Computed values

DyCuGe (dysprosium copper germanide) (No. 186) / r2SCAN / Eliashberg coupling constant λ 0.14 / relative contribution of the three lowest phonon branches to λ 23 % / superconducting transition temperature neglecting 4f magnetic moments 0.00 K / superconducting transition temperature from an anisotropic calculation without 4f moments 0.00 K / renormalized Sommerfeld coefficient γ_0(1 + λ_ep) 1.2 mJ/(K² mol of formula units) / density of states at the Fermi level for both spins 0.15 per eV per atom
CuNbF6 (copper niobium fluoride) (No. 225), positive charge carriers (holes) / HSE06 + spin-orbit coupling / Seebeck coefficient at 600 K and a carrier concentration of 1e+18 cm⁻³ 874 μV K⁻¹ / Seebeck coefficient at 600 K and a carrier concentration of 1e+19 cm⁻³ 676 μV K⁻¹ / Seebeck coefficient at 600 K and a carrier concentration of 1e+20 cm⁻³ 477 μV K⁻¹ / Seebeck coefficient at 600 K and a carrier concentration of 1e+21 cm⁻³ 277 μV K⁻¹
Ti4Ga3Al (Pmmm) / r2SCAN / (1/ρ)(dρ/dT) at room temperature 0.38 % per K / specific electrical resistance at 77 K 2.0 micro-ohm cm / ρ_wire (8 nm, 300 K, best of three axes) 25 micro-ohm cm / current-weighted carrier mean free path ℓ (300 K) 6.7 nm / τ_Drude (300 K) 13 fs / electron thermal conductivity k_e at room temperature (WF law) 45 W/m-K
Ti4NbC4 (titanium niobium carbide) (No. 87) / r2SCAN (remark: without LO-TO splitting) / top zone-centre optical mode 672 cm⁻¹
Cu3Ni(OH)6Cl2 (R-3m), at 300 K / r²SCAN+U / median phonon mean free path for heat conduction 42 nm / median group velocity of heat-carrying phonons 3.0 km/s / median τ of heat-carrying phonons 13 ps
BaLaAgTe2S (No. 63) / r²SCAN + spin-orbit coupling / relaxation-time-normalized electrical conductivity of the undoped crystal parallel to the a axis at 600 K 6.2e-05 ×10¹⁸ per Ω m s / relaxation-time-normalized electrical conductivity of the undoped crystal parallel to the a axis at 900 K 0.0056 ×10¹⁸ per Ω m s / intrinsic b-axis conductivity per unit relaxation time (σ_b/τ) at T = 600 K 4e-05 ×10¹⁸ per Ω m s / intrinsic b-axis conductivity per unit relaxation time (σ_b/τ) at T = 900 K 0.0036 ×10¹⁸ per Ω m s / σ_c/τ (undoped, 600 K) 1.6e-05 ×10¹⁸ per Ω m s / σ_c/τ (undoped, 900 K) 0.0016 ×10¹⁸ per Ω m s
CaNbF6 (calcium niobium fluoride) (No. 12) / r2SCAN (remark: without LO-TO splitting) / top zone-centre optical mode 643 cm⁻¹
Li2Sb (P-62c), holes / HSE06 + spin-orbit coupling / Seebeck coefficient at 600 K and a carrier concentration of 1e+18 cm⁻³ 9 μV K⁻¹ / Seebeck coefficient at 600 K and a carrier concentration of 1e+19 cm⁻³ 9 μV K⁻¹ / Seebeck coefficient at 600 K and a carrier concentration of 1e+20 cm⁻³ 8 μV K⁻¹ / Seebeck coefficient at 600 K and a carrier concentration of 1e+21 cm⁻³ 2 μV K⁻¹